In migration by the vacancy mechanism in ZrN (Fm-3m) (on N's site, paired with a vacancy of N) was studied in r2SCAN meta-GGA, where its QTAIM (Bader) net atomic charge of In at the saddle point equals -1.47 e, its transition-state indium magnetic moment equals 0 Bohr magnetons, its V_rel (saddle point) equals 30.0 Å3, its nearest indium-zirconium distance at the transition state equals 2.50 Å and its nearest indium-nitrogen distance at the transition state equals 3.15 Å.

Within LDA on r2SCAN+rVV10 geometries, a short-circuited W(110)/Hf0.5Zr0.5O2(001)/W(110) capacitor with a polar Pca2_1 film (8 cation planes thick, ordered alloy, bcc W strained to fit the film, abrupt single-domain model, polarization counted from cubic fluorite, with Mg in place of all the outermost cations and 1 O removed for each outermost cation at its top interface, polarized toward the top interface) (remark: not checked against measurements; the film became distorted at an interface) is found to have an E⊥ in the film (normal to the film plane, negative if opposing P) of 3.8 MV/cm.

Within r2SCAN meta-GGA, an O atom (bonded to 1 In, 1 Ga and 1 Zn; 2.82 Å from the defect) at an O vacancy with one H 3.4 Å away (charge -1; as H on metal; the missing O was bonded to 2 In, 1 Ga and 1 Zn; the metals nearest to the vacant site are In at 1.9 Å, In at 1.9 Å, In at 2.5 Å, Zn at 2.5 Å and Ga at 3.3 Å) in amorphous In-Ga-Zn oxide (In:Ga:Zn = 3:1:1) (remark: such values missed their lab check; a learned potential made the glass; metals trap two of the electrons, and in HSE06 such forms are almost never as stable as charge +1) is found to have a ¹⁷O C_Q of 4.06 MHz and an EFG asymmetry parameter η of 0.32.

A Sb_Hf center in hafnon (hafnium(IV) silicate) (total magnetic moment 1 μB for q = -2 and 0 μB for q = -3) was studied in DD-r2SCAN (remark: one charge is never the lowest (negative U); a lower electronic state was found; such values missed their lab check), where its vertical excitation energy from the defect level to the CBM, initial charge state -3 equals 3.97 eV and its vertical emission energy for radiative hole capture at charge state -3 equals 4.61 eV.

Within GGA-PBEsol, layered hexagonal (held flat) GaN with Be on 16.7% of the cation sites and Hf on 16.7% of the cation sites (stress-free, one quasi-random Ga32Be8Hf8N48 cell) (remark: not checked against measurements) is found to have a relative energy with respect to the wurtzite phase of 278.3 meV per formula unit.

Within r2SCAN ΔSCF on r2SCAN+rVV10 geometries, a Cl atom (bonded to Al of the surface) of reacted SiH2Cl2 (split into ClH2Si (on O) and Cl (on Al)) on bare amorphous Al2O3 (coverage 0.90 per nm²) (remark: its lab check passed, but had no case like this; one small patch, and a learned potential made the glass; other products may be lower) is found to have a Cl 2p3/2 core ionization energy (relative to the vacuum level of the surface with no adsorbate, calibrated using one experimental peak) of 204.34 eV.

Within r2SCAN meta-GGA, a Si dangling bond (backed by two Si and one O) with added NH2 near the interface of La-doped HfO2/SiO2 on Si(001) (0.4 Å into the Si from interface 4, the lower (001) face of Si against SiO2) (remark: one site in one model; the site was built around H, so may be tight; a lower structure may be missing; its depth differs with its charge; not checked against measurements) is found to have a ΔE_rxn for passivation against N2 and H2 molecules at a mid-gap EF of Si (negative exothermic) of -2.89 eV and a passivation energy with NH3, releasing 1/2 H2 (negative if exothermic, Fermi level at Si midgap) of -1.90 eV.

An O atom (bonded to 1 In and 2 Zn; 2.92 Å from the defect) at an O vacancy with one H 2.4 Å away (charge -1; as H on metal; the missing O was bonded to 2 In, 1 Ga and 1 Zn; the metals nearest to the vacant site are In at 1.7 Å, Ga at 1.9 Å, Zn at 2.3 Å, In at 2.6 Å and Zn at 3.4 Å) in amorphous In-Ga-Zn oxide (In:Ga:Zn = 1:3:6) was studied in HSE06 on r2SCAN geometries (remark: such values missed their lab check; a learned potential made the glass; it may ionize in a larger cell; metals trap two of the electrons, and in HSE06 such forms are almost never as stable as charge +1), where its ¹⁷O C_Q equals 5.45 MHz.